Calculated properties

TaCu2Al (P4mm) by LDA => mean density of states in a window of roughly ±0.2 eV centred on E$_F$ 0.372 states/eV per atom, average Fermi velocity 5.695 10⁵ m/s
hexagonal Ag$_4$CuAl$_5$ (P-6m2, no. 187), at 4.5 GPa by AM05 => mean density of states in a window of roughly ±0.2 eV centred on E$_F$ 0.241 states/eV per atom
NbMoO$_4$, atomically thin sheet by PBE => mean density of states in a window of roughly ±0.2 eV centred on E$_F$ 0.337 states/eV per atom
hexagonal Ni$_2$SeS (P-6m2, no. 187) by PBE (remark: doubtful: the average over energy may be far from the value at the Fermi level itself, and can even change the other way) => mean density of states in a window of roughly ±0.2 eV centred on E$_F$ 0.667 states/eV per atom
monoclinic ZrTaWSi$_6$ (P2, no. 3) by PW91 => mean density of states in a window of roughly ±0.2 eV centred on E$_F$ 0.307 states/eV per atom
tetragonal GePdO$_2$ (P4/mmm, no. 123) by PBEsol => mean density of states in a window of roughly ±0.2 eV centred on E$_F$ 0.422 states/eV per atom, average Fermi velocity 4.038 10⁵ m/s, modulus of rigidity (Hill average) 29.18 GPa, E$_{Hill}$ 82.00 GPa, elastic stiffness constant C$_{11}$ 362.8 GPa, elastic stiffness constant C$_{12}$ 164.4 GPa
Cr3Si-type Ta$_3$Si by r²SCAN => mean density of states in a window of roughly ±0.2 eV centred on E$_F$ 1.031 states/eV per atom
nickel by PBEsol => mean density of states in a window of roughly ±0.2 eV centred on E$_F$ 1.639 states/eV per atom, average Fermi velocity 2.891 10⁵ m/s, spin polarization around the Fermi energy -79.76 %, modulus of rigidity (Hill average) 107.4 GPa, E$_{Hill}$ 278.4 GPa, elastic stiffness constant C$_{11}$ 316.0 GPa [lab value: shear modulus = 77 GPa, Young's modulus = 207 GPa, C11 = 247 GPa (cubic, single crystal, 298 K)]
trigonal Mn$_2$PCl (P3m1, no. 156) by PBE (remark: not the ground state) => mean density of states in a window of roughly ±0.2 eV centred on E$_F$ 0.689 states/eV per atom, average Fermi velocity 1.501 10⁵ m/s, spin polarization around the Fermi energy -71.69 %, highest spin magnetic moment among all atomic sites 3.593 Bohr magnetons
Heusler FeCo2In (Fm-3m) by RPBE (remark: doubtful) => mean density of states in a window of roughly ±0.2 eV centred on E$_F$ 0.334 states/eV per atom, spin polarization around the Fermi energy 21.69 %
NbTaSi2 (Amm2) by r²SCAN+rVV10 => mean density of states in a window of roughly ±0.2 eV centred on E$_F$ 0.353 states/eV per atom, average Fermi velocity 7.317 10⁵ m/s
MgCu2SiO4 (P-3m1) by PBE (remark: doubtful) => mean density of states in a window of roughly ±0.2 eV centred on E$_F$ 0.358 states/eV per atom
AgInO2 (R-3m), at 20 GPa by PBEsol (remark: doubtful) => mean density of states in a window of roughly ±0.2 eV centred on E$_F$ 0.091 states/eV per atom
orthorhombic In$_3$Ga$_2$N$_3$As$_2$ (Imm2, no. 44) by PBEsol => mean density of states in a window of roughly ±0.2 eV centred on E$_F$ 0.115 states/eV per atom
Ni4Mn3Al (Im-3m) by optB88-vdW => mean density of states in a window of roughly ±0.2 eV centred on E$_F$ 0.788 states/eV per atom, spin polarization around the Fermi energy -46.94 %, highest spin magnetic moment among all atomic sites 3.442 Bohr magnetons
orthorhombic TaNbAsP (Imm2, no. 44), +0.8% uniaxial strain along [010] by WC => mean density of states in a window of roughly ±0.2 eV centred on E$_F$ 0.150 states/eV per atom, average Fermi velocity 3.471 10⁵ m/s
tetragonal SrNbO$_3$ (P4/mbm, no. 127) by LDA (VWN) => mean density of states in a window of roughly ±0.2 eV centred on E$_F$ 0.245 states/eV per atom
rock-salt ZrN (Fm-3m) by PBE => mean density of states in a window of roughly ±0.2 eV centred on E$_F$ 0.336 states/eV per atom, average Fermi velocity 10.12 10⁵ m/s
Pt3RhAl4 (R3) by PBE => mean density of states in a window of roughly ±0.2 eV centred on E$_F$ 0.465 states/eV per atom
B20 nickel monosilicide (P2$_1$3, no. 198), +1.5% uniaxial strain along [110] by AM05 => mean density of states in a window of roughly ±0.2 eV centred on E$_F$ 0.323 states/eV per atom, E(ε) − E(0) 1.234 meV per atom, axial stress under uniaxial loading (tensile positive) 2.034 GPa
CsCl-type NiMn, +1.5% shear strain between [001] and [110] by LDA => mean density of states in a window of roughly ±0.2 eV centred on E$_F$ 1.086 states/eV per atom, spin polarization around the Fermi energy -32.63 %, highest spin magnetic moment among all atomic sites 3.207 Bohr magnetons, E(ε) − E(0) 0.974 meV per atom, shear stress τ 1.817 GPa
Sn3Si7 (R3m) by PBE => mean density of states in a window of roughly ±0.2 eV centred on E$_F$ 0.039 states/eV per atom
monoclinic CoRu$_3$Si$_4$ (Pm, no. 6) by PBE => mean density of states in a window of roughly ±0.2 eV centred on E$_F$ 0.624 states/eV per atom, spin polarization around the Fermi energy -2.78 %, highest spin magnetic moment among all atomic sites 0.477 Bohr magnetons
FeCoB (Ima2) by LDA => mean density of states in a window of roughly ±0.2 eV centred on E$_F$ 0.849 states/eV per atom, spin polarization around the Fermi energy -29.88 %, highest spin magnetic moment among all atomic sites 1.771 Bohr magnetons
Cd₃SSeTe (P3m1) by LDA+SOC => mean density of states in a window of roughly ±0.2 eV centred on E$_F$ 0.234 states/eV per atom
tetragonal LaNiCoGe$_2$ (I-4m2, no. 119) by RPBE => mean density of states in a window of roughly ±0.2 eV centred on E$_F$ 0.642 states/eV per atom, spin polarization around the Fermi energy -7.34 %, highest spin magnetic moment among all atomic sites 0.983 Bohr magnetons
TaMoS4, sheet, +1.6% biaxial strain in its plane by PBEsol => mean density of states in a window of roughly ±0.2 eV centred on E$_F$ 0.418 states/eV per atom, E(ε) − E(0) 6.931 meV per atom, average in-plane stress (tensile positive) 2.419 N/m
trigonal InBNSb (P3m1, no. 156), +2.4% biaxial strain in the (0001) plane, other dimensions held by r²SCAN => mean density of states in a window of roughly ±0.2 eV centred on E$_F$ 0.124 states/eV per atom, E(ε) − E(0) 13.90 meV per atom, average in-plane stress (tensile positive) 5.146 GPa
monoclinic Zr$_4$Al$_2$SbP (Pm, no. 6), +3% biaxial strain in the (001) plane, other dimensions held by PBEsol => mean density of states in a window of roughly ±0.2 eV centred on E$_F$ 0.354 states/eV per atom, E(ε) − E(0) 28.62 meV per atom, average in-plane stress (tensile positive) 7.524 GPa
orthorhombic TiNbAl$_2$ (Pmmm, no. 47), on the lattice of TiWAl2 by PBE => mean density of states in a window of roughly ±0.2 eV centred on E$_F$ 0.684 states/eV per atom, average Fermi velocity 3.778 10⁵ m/s
monoclinic TaZrTe$_4$ (P2/m, no. 10) by r²SCAN+rVV10 => mean density of states in a window of roughly ±0.2 eV centred on E$_F$ 0.498 states/eV per atom
tetragonal Fe$_3$Co$_3$Mg$_2$C$_2$ (P4mm, no. 99) by r²SCAN => mean density of states in a window of roughly ±0.2 eV centred on E$_F$ 0.689 states/eV per atom, spin polarization around the Fermi energy -17.86 %, highest spin magnetic moment among all atomic sites 2.328 Bohr magnetons